DFT results

At the RPBE//r2SCAN+rVV10 level, the reaction O-H* + Si(OMe)4 → O-Si(OMe)3* + MeOH (first ligand exchange) on α-cristobalite SiO2(101) with 4.9 single silanols per nm² (1.63 nm² cell) (remark: r2SCAN+rVV10 missed its lab check on barriers; a higher saddle may lie on the way) shows an activation barrier (from the adsorbed state) of 1.58 eV, a transition-state energy (relative to the separated reactants) of 1.60 eV and a reverse barrier (from the adsorbed products) of 1.54 eV.